DFT results

[PBEsol on HSE06 geometries] Si2N2O (Cmc21), Cr on Si's site, charge +1, spin 1/2, about C1 symmetry: net spin magnetization summed over all Cr sites = 0.94 electrons, net spin magnetization summed over all N sites = -0.01 electrons, net spin magnetization summed over all O sites = 0.03 electrons, net spin magnetization summed over all Si sites = 0.05 electrons
[r2SCAN on HSE06 geometries] zinc-blende SiGe, interstitial Cr atom (Cr(i)), quasi-T_d defect in the ordered alloy, charge q = +1, spin state S = 5/2: net spin magnetization summed over all Cr sites = 3.91 electrons, net spin magnetization summed over all Ge sites = 0.49 electrons, net spin magnetization summed over all Si sites = 0.59 electrons